{"formula": "tetragonal Rb2CdGeS4", "sg": "I-4, No. 82", "xc": "SCAN+rVV10", "orientationally averaged effective hole mass (harmonic average) [m0]": 1.074}
{"formula": "orthorhombic MgPb2Sn2Te5", "sg": "Imm2, No. 44", "xc": "SevenNet-l3i5 (machine-learned potential)", "average volume per atom [Å³/atom]": 33}
{"formula": "rhombohedral ordered In0.5Al0.5N", "sg": "R3m, No. 160", "case": "(10-10) in-plane biaxial strain of +0.8%", "xc": "PBEsol", "min. optical phonon freq. at Γ (imag. as negative) [cm-1]": 138.5, "average lattice thermal conductivity at 300 K [W/(m K)]": 76.72, "basal-plane (⊥ c) lattice thermal conductivity at T = 300 K [W/(m K)]": 85.43, "c-axis κ_lat at 300 K [W/(m K)]": 59.32, "average lattice thermal conductivity of the isotopically pure crystal at 300 K [W/(m K)]": 77.51}
{"formula": "Sc3Ni6Zn2In", "sg": "Immm", "xc": "HISS", "D(E) averaged from about 0.4 eV below to about 0.4 eV above E_F [states/eV per atom]": 0.459, "excess enthalpy over a mechanical mixture of Fm-3m ScNi2In and Fm-3m ScNi2Zn [meV/atom]": 8.986}
{"formula": "monoclinic Au2Al2Se3Te", "sg": "C2, No. 5", "xc": "r2SCANh+SOC", "computed direct band gap [eV]": 1.918}
{"formula": "monoclinic PtCuAl2", "sg": "Cm, No. 8", "xc": "PBEsol", "D(E) averaged from about 0.2 eV below to about 0.2 eV above E_F [states/eV per atom]": 0.254, "mean Fermi velocity ⟨v_F⟩ [10⁵ m/s]": 7.776, "G_H [GPa]": 42.41, "Young's modulus (Voigt–Reuss–Hill average) [GPa]": 116.4, "direction-averaged ω_p [eV]": 5.951, "direction-averaged resistivity scaling figure of merit (ρ_0λ) [10⁻¹⁶ Ω m²]": 13.34}
{"formula": "Ga4AlP2Sb3", "sg": "R3m", "xc": "SevenNet-0 (machine-learned potential)", "bulk elastic modulus [GPa]": 48}
{"formula": "tetragonal ordered Sr0.75Ca0.25S", "sg": "P4/mmm, No. 123", "xc": "HSE06", "unit-cell edge length a [Å]": 4.221, "c lattice constant [Å]": 11.91, "mass per unit volume [g/cc]": 3.375, "mean nearest-neighbour distance [Å]": 2.933}
{"formula": "PbSi3CGe3", "sg": "Pmm2", "case": "+2.4% biaxial strain in the (100) plane", "xc": "r2SCAN", "remark": "without LO-TO splitting", "ω_max(Γ) [cm-1]": 703}
{"formula": "monoclinic LiNa2SbSeS3", "sg": "Cm, No. 8", "xc": "r2SCAN", "total (electronic + ionic) dielectric constant": 14}
{"formula": "rhombohedral In2Ga2N3Sb", "sg": "R3m, No. 160", "xc": "vdW-DF-C09", "average volume per atom [Å³/atom]": 18}
{"formula": "trigonal PdCu2", "sg": "P-3m1, No. 164", "xc": "r2SCAN", "average volume per atom [Å³/atom]": 13}